{"formula": "rhombohedral Cs2Si(OH)6", "sg": "R-3", "xc": "r2SCAN", "average electron effective mass [m_e]": 0.46}
{"formula": "Na2SrF4", "sg": "I41/amd", "xc": "r2SCAN", "average electron effective mass [m_e]": 0.57}
{"formula": "tetragonal Ba2Sr2BiSbO", "sg": "I4mm", "xc": "r²SCAN+rVV10", "average electron effective mass [m_e]": 0.22}
{"formula": "rhombohedral Ba3ZnO4", "sg": "R-3c", "xc": "r2SCAN", "average electron effective mass [m_e]": 0.98}
{"formula": "trigonal LiPbPuCl6", "sg": "P-31c", "xc": "r²SCAN+rVV10", "average electron effective mass [m_e]": 36.00}
{"formula": "monoclinic AsOBr", "sg": "C2", "xc": "r²SCAN+rVV10", "average electron effective mass [m_e]": 0.62}
{"formula": "monoclinic CoMnO4", "sg": "P2/m", "xc": "r²SCAN+U+rVV10", "average electron effective mass [m_e]": 1.00}
{"formula": "triclinic C3H3N3S3", "sg": "P-1", "xc": "r²SCAN+rVV10", "average electron effective mass [m_e]": 2.10}
{"formula": "hexagonal cadmium hydroxybromide (Cd(OH)Br)", "sg": "P63mc", "xc": "r²SCAN+rVV10", "average electron effective mass [m_e]": 0.28}
{"formula": "rhombohedral Pa2O2Se2S", "sg": "R-3m", "xc": "r²SCAN+rVV10", "average electron effective mass [m_e]": 1.10}
{"formula": "orthorhombic Pb2NiPaS5", "sg": "Cmc21", "xc": "r2SCAN", "average electron effective mass [m_e]": 6.70}
{"formula": "tetragonal Cd2GeSiAs4", "sg": "I-4", "xc": "r²SCAN+rVV10", "average electron effective mass [m_e]": 0.06}